Compound; Symmetry; Case; Theory; Result; expt.
AlB2-type ScB₂; No. 191; +1.6% biaxial strain in the (0001) plane; HSE12s; calculated band gap Eg 0.00 eV; unstrained ScB2 (P6/mmm): band gap = 0 eV (a metal, no gap)
Ti2AlC; R-3m; -; OFR2; "density of states within about 0.2 eV of the Fermi energy 0.357 states/eV per atom; Fermi-surface average of vF 4.169 10⁵ m/s"; -